crystal; symmetry; functional; cell volume per atom [Å3/atom]
FeIr7; Fm-3m; SevenNet-0 (machine-learned potential); 14.3